Calculated properties

Formula & Symmetry & Case & Method & Remark & Result \\
\hline
orthorhombic GaLa2Te(001) surface & Cmcm, No. 63 & 17.4 Å slab & DFT-PBEsol & - & density of states N(E) averaged over approximately EF ± 0.2 eV 0.840 states/eV per atom \\
Mg2AuAg & Fm-3m & (110) surface, 6.9 Å film & DFT-PBEsol & doubtful & density of states N(E) averaged over approximately EF ± 0.2 eV 0.398 states/eV per atom \\
RuCuAl4 & P4/mmm & - & DFT (LDA) & doubtful: the k-mesh, or the interpolation on it, may be too coarse & density of states N(E) averaged over approximately EF ± 0.2 eV 0.463 states/eV per atom \\
tetragonal CuTi3Zn2 & P4/mmm, No. 123 & - & DFT-r2SCAN & - & density of states N(E) averaged over approximately EF ± 0.2 eV 1.106 states/eV per atom \\
Zr6VGa2 & - & (10-10) film, about 13 Å thick (on the ordered crystal's own axes) & DFT-r2SCAN & - & density of states N(E) averaged over approximately EF ± 0.2 eV 1.008 states/eV per atom \\
orthorhombic BPd2(001) surface & Pnnm, No. 58 & 7.8 Å slab & DFT (LDA) & - & density of states N(E) averaged over approximately EF ± 0.2 eV 0.434 states/eV per atom \\
V2CrMn & Fm-3m & (110) surface, 8.1 Å film & DFT (LDA) & - & density of states N(E) averaged over approximately EF ± 0.2 eV 1.062 states/eV per atom \\
monoclinic AlCu4 & P2_1/m, No. 11 & - & TM & - & density of states N(E) averaged over approximately EF ± 0.2 eV 0.300 states/eV per atom \\
rhombohedral Ag3Mg2Sc2 & R-3m, No. 166 & - & DFT-r2SCAN & - & density of states N(E) averaged over approximately EF ± 0.2 eV 0.499 states/eV per atom \\
orthorhombic Co3Si(010) surface & Cmcm, No. 63 & 3.7 Å slab & r2SCAN+SOC & - & density of states N(E) averaged over approximately EF ± 0.2 eV 0.593 states/eV per atom; maximum local spin moment 1.906 Bohr magnetons; maximum magnitude of the site-projected orbital moment 0.078 Bohr magnetons \\
Y3ZnGa3Ge2 & P-62m & (10-10) surface, 18.3 Å film & vdW-DF2 & - & density of states N(E) averaged over approximately EF ± 0.2 eV 0.403 states/eV per atom \\
Ga2PdSc4Zn & - & thin (11-20)-oriented layer, approx. thickness: 9 Å, orientation: {110} (parent cubic basis), substitution: Sn for outermost Ga & vdW-DF3-opt1 & - & density of states N(E) averaged over approximately EF ± 0.2 eV 0.770 states/eV per atom \\